Simulation summary

| formula | system | theory | remark | thermochemical threshold energy at 0 K [eV] |
|---|---|---|---|---|
| ionizing electron–C₂F₃ collision in the gas phase that yields the CF₂ cation, a neutral CF fragment and 2 free electrons | parent molecule: trifluorovinyl radical | B2GP-PLYP-D3(BJ)//ωB97X-D3(BJ) | not checked against measurements | 14.05 |
| the gas-phase ion-pair formation e⁻ + GeBr → Ge⁺ + Br⁻ + e⁻ | - | ωB97M-V//ωB97X-D3(BJ) | not checked against measurements | 7.85 |
| gas-phase dissociative electron attachment e⁻ + SnMe3(NMe2) → SnMe3 + NMe2⁻ | - | PBE0-D3(BJ)//ωB97X-D3(BJ) | not checked against measurements | 2.17 |
| gas-phase dissociative ionization e⁻ + CuCp(C2Me2) → Cu(C2Me2) + Cp⁺ + 2 e⁻ | C2Me2: 2-butyne | r²SCAN-D4//ωB97X-D3(BJ) | not checked against measurements | 11.82 |
| formation of the WH₂Cl₂⁺/Cl⁻ ion pair in electron collisions with free WH₂Cl₃ molecules | - | CCSD(T)//ωB97X-D3(BJ) | not checked against measurements; a structure keeps a stray imaginary mode | 8.18 |
| gas-phase EI fragmentation pathway NOI + e⁻ → NO + I⁺ + 2e⁻ | - | CCSD(T)//ωB97X-D3(BJ) | not checked against measurements | 10.86 |
| the gas-phase dissociative electron attachment e⁻ + AsOF → AsF⁻ + O | - | ωB97M-V//ωB97X-D3(BJ) | not checked against measurements | 4.44 |
| gas-phase dissociative electron attachment e⁻ + MoCp2Me → MoCp2⁻ + CH3 | - | B2GP-PLYP-D3(BJ)//ωB97X-D3(BJ) | not checked against measurements | 1.14 |
| gas-phase dissociative ionization e⁻ + InCl2(OSiMe3) → InCl2 + OSiMe3⁺ (rearranged) + 2 e⁻ | - | r²SCAN-D4//ωB97X-D3(BJ) | not checked against measurements | 9.60 |
| gas-phase dissociative ionization e⁻ + IrCp(C2Me2) → IrCp + MeC≡CMe⁺ + 2 e⁻ | C2Me2: 2-butyne | PBE0-D3(BJ)//ωB97X-D3(BJ) | not checked against measurements | 13.57 |
| dissociative attachment process e + CrOBr₂ → O + CrBr₂⁻ in the gas phase | - | B2GP-PLYP-D3(BJ)//ωB97X-D3(BJ) | not checked against measurements; spin-contaminated | 2.07 |
| gas-phase dissociative ionization e⁻ + GaMePh → GaPh⁺ + CH3 + 2 e⁻ | - | PBE0-D3(BJ)//ωB97X-D3(BJ) | not checked against measurements | 8.94 |
| gas-phase dissociative electron attachment e⁻ + HfH(vinyl)3 → Hf(vinyl)3 + H⁻ | - | CCSD(T)//ωB97X-D3(BJ) | not checked against measurements | 2.62 |
| gas-phase ion-pair formation e⁻ + Nb(OEt)3 → Nb(OEt)2⁺ + OEt⁻ + e⁻ | - | B2GP-PLYP-D3(BJ)//ωB97X-D3(BJ) | not checked against measurements | 9.09 |
| the gas-phase dissociative ionization e⁻ + MnH(CO)4 → MnH(CO)3⁺ + CO + 2 e⁻ | - | B2GP-PLYP-D3(BJ)//ωB97X-D3(BJ) | not checked against measurements; a ground state's spin is unsure | 9.56 |
| gas-phase EI fragmentation pathway WF₂Cl + e⁻ → WFCl + F⁺ + 2e⁻ | - | ωB97M-V//ωB97X-D3(BJ) | not checked against measurements; a ground state's spin is unsure | 22.79 |
| dissociative attachment (e + NH → N + H⁻, gas phase) | - | CCSD(T)//ωB97X-D3(BJ) | not checked against measurements | 2.61 |
| dissociative electron capture by gaseous IrH(PF₃)₂ to give Ir(PF₃)₂ + H⁻ | - | PBE0-D3(BJ)//ωB97X-D3(BJ) | not checked against measurements | 2.56 |
| gas-phase ion-pair formation e⁻ + GeH2Me → GeH2⁺ (as loosely held pieces) + CH3⁻ + e⁻ | - | r²SCAN-D4//ωB97X-D3(BJ) | not checked against measurements | 11.22 |
| the gas-phase ion-pair formation e⁻ + Sn(OAc) → Sn⁺ + OAc⁻ + e⁻ | - | ωB97M-V//ωB97X-D3(BJ) | not checked against measurements | 7.91 |
| gas-phase dissociative electron attachment e⁻ + MoCl5(NMe3) → MoCl5⁻ + NMe3 | - | B2GP-PLYP-D3(BJ)//ωB97X-D3(BJ) | not checked against measurements | -2.96 |
| the gas-phase ion-pair formation e⁻ + ScCl → Sc⁺ + Cl⁻ + e⁻ | - | PBE0-D3(BJ)//ωB97X-D3(BJ) | not checked against measurements; a ground state's spin is unsure | 7.46 |
| the gas-phase dissociative electron attachment e⁻ + PMe2(NHMe) → PMe2⁻ + NHMe | - | PBE0-D3(BJ)//ωB97X-D3(BJ) | not checked against measurements | 2.58 |
| reaction CF₃CHFCHF₂(g) + e⁻ → CHF₂CHF(g) + CF₃⁻(g) | parent molecule: 1,1,1,2,3,3-hexafluoropropane | B2GP-PLYP-D3(BJ)//ωB97X-D3(BJ) | not checked against measurements | 2.25 |
| the gas-phase dissociative electron attachment e⁻ + TeO2Cl → TeO2⁻ + Cl | - | ωB97M-V//ωB97X-D3(BJ) | not checked against measurements | -1.04 |
| the gas-phase dissociative electron attachment e⁻ + SnCl4(NH3) → SnCl3(NH3)⁻ (as loosely held pieces) + Cl | - | r²SCAN-D4//ωB97X-D3(BJ) | not checked against measurements | -0.13 |
| gas-phase dissociative ionization e⁻ + AlMe(OMe) → AlMe⁺ + OCH3 + 2 e⁻ | - | ωB97M-V//ωB97X-D3(BJ) | not checked against measurements | 10.92 |
| gas-phase dissociative electron attachment e⁻ + InH2Ph → InHPh⁻ + H | - | CCSD(T)//ωB97X-D3(BJ) | not checked against measurements | 1.39 |
| the gas-phase dissociative ionization e⁻ + HfO(OH)2 → HfO(OH)⁺ + OH + 2 e⁻ | - | B2GP-PLYP-D3(BJ)//ωB97X-D3(BJ) | not checked against measurements | 12.39 |
| gas-phase dissociative ionization e⁻ + SiEt(OMe)2 → SiEt(OMe)⁺ + OCH3 + 2 e⁻ | - | r²SCAN-D4//ωB97X-D3(BJ) | not checked against measurements | 10.90 |
| gas-phase dissociative ionization e⁻ + ZnH(OtBu) → ZnH + OtBu⁺ (rearranged) + 2 e⁻ | - | B2GP-PLYP-D3(BJ)//ωB97X-D3(BJ) | not checked against measurements | 9.72 |
| gas-phase dissociative ionization e⁻ + PO(OMe) → PO + OCH3⁺ (rearranged) + 2 e⁻ | - | r²SCAN-D4//ωB97X-D3(BJ) | not checked against measurements | 11.56 |